Computed values

Crystal & System & Functional & Remark & O-Zr-O bond angle (min.) [deg] & Largest oxygen–zirconium–oxygen bond angle [deg] \\
\hline
gaseous ZrCp(OH)3⁻ & doublet, anion of: (cyclopentadienyl)trihydroxozirconium & ωB97X-D3(BJ) & the ion is at best metastable & 81 & 131 \\